DFT results

With PET-OMat-S (machine-learned potential), we obtain for arsenopyrite-type FeAsTe (under uniaxial strain of -3% in the [010] direction) an elastic strain energy of 11.62 meV atom⁻¹ and a uniaxial stress σ (positive in tension) of -7.060 GPa. With rVV10, we obtain for monoclinic Sn<sub>3</sub>O<sub>4</sub> (space group P2<sub>1</sub>/c, #14) ((100) biaxial strain, ε<sub>∥</sub> = +3.6%, ε<sub>⊥</sub> = 0) an elastic strain energy of 19.00 meV atom⁻¹ and an avg. in-plane stress (+ = tension) of 4.509 GPa. Calculations on hexagonal InSnSb (space group P6<sub>3</sub>mc, #186) (under uniaxial strain of -2.4% in the [0001] direction) with r2SCAN+D3(BJ) yield an elastic strain energy of 2.008 meV atom⁻¹ and a uniaxial stress σ (positive in tension) of -0.976 GPa. With rigid-ion Morse (force field), we obtain for tetragonal ordered Mg<sub>0.5</sub>Zn<sub>0.5</sub>O (space group P-4m2, #115) (under uniaxial strain of +1% in the [001] direction) an elastic strain energy of 0.145 meV atom⁻¹ and a uniaxial stress σ (positive in tension) of 0.402 GPa. With PET-MAD-S 1.6+D3(BJ) (machine-learned potential), we obtain for monoclinic ordered Hf<sub>0.5</sub>Zr<sub>0.5</sub>S<sub>2</sub> (space group P2/m, #10) (-1.6% equibiaxial strain in (001)) an elastic strain energy of 3.512 meV atom⁻¹ and an avg. in-plane stress (+ = tension) of -1.611 GPa. Calculations on monoclinic NiPtAg<sub>2</sub>O<sub>4</sub> (space group P2/m, #10) (under uniaxial strain of -1.5% in the [010] direction) with BEEF-vdW yield an elastic strain energy of 1.832 meV atom⁻¹ and a uniaxial stress σ (positive in tension) of -2.864 GPa. Calculations on tetragonal IrPtSn<sub>4</sub> (space group P4/mmm, #123) (+1.6% equibiaxial strain in (001)) with SG4 (remark: doubtful) yield an elastic strain energy of 6.320 meV atom⁻¹. Calculations on tetragonal SrNbNO<sub>2</sub> (space group I4cm, #108) (under uniaxial strain of -0.5% in the [110] direction) with r²SCAN yield an elastic strain energy of 0.253 meV atom⁻¹ and a uniaxial stress σ (positive in tension) of -1.225 GPa. Calculations on CsRbTe2 (space group Pmc21) (+2% biaxial strain in the (001) plane) with PET-OMat-S+D3(BJ) (machine-learned potential) yield an elastic strain energy of 2.232 meV atom⁻¹ and an avg. in-plane stress (+ = tension) of 0.402 GPa. Calculations on scheelite-type ScVO<sub>4</sub> (-2% equibiaxial strain in (110)) with GGA-PBEsol yield an elastic strain energy of 3.050 meV atom⁻¹ and an avg. in-plane stress (+ = tension) of -2.294 GPa. Calculations on CdZn6S7 (space group R3m) (+5.4% shear strain between [11-20] and [0001]) with GGA-PBEsol yield an elastic strain energy of 4.771 meV atom⁻¹ and a shear stress of 1.416 GPa. With r²SCAN, we obtain for tetragonal ordered Sn<sub>0.5</sub>Ge<sub>0.5</sub>S<sub>2</sub> (space group I-4, #82) (+1.5% equibiaxial strain in (100)) an elastic strain energy of 1.732 meV atom⁻¹ and an avg. in-plane stress (+ = tension) of 0.685 GPa. Calculations on tetragonal Ag<sub>2</sub>InBS<sub>4</sub> (space group I-4, #82) (+1% equibiaxial strain in (001)) with WC yield an elastic strain energy of 0.795 meV atom⁻¹ and an avg. in-plane stress (+ = tension) of 0.683 GPa. With r2SCAN+D3(BJ)-ATM, we obtain for tetragonal CdSnZn<sub>2</sub>Te<sub>4</sub> (space group I-4, #82) (+1.5% strain along the [001] axis, no transverse cell relaxation) an elastic strain energy of 1.063 meV atom⁻¹ and a uniaxial stress σ (positive in tension) of 0.671 GPa. Calculations on orthorhombic ordered Al<sub>0.8</sub>Ga<sub>0.2</sub>N (space group Immm, #71) (-1.2% equibiaxial strain in (001)) with GGA-PBEsol yield an elastic strain energy of 5.095 meV atom⁻¹ and an avg. in-plane stress (+ = tension) of -8.154 GPa. With PET-MAD-S 1.6 (machine-learned potential), we obtain for half-Heusler TiCoSb (space group F-43m, #216) (+1.5% equibiaxial strain in (001)) an elastic strain energy of 6.884 meV atom⁻¹ and an avg. in-plane stress (+ = tension) of 4.363 GPa.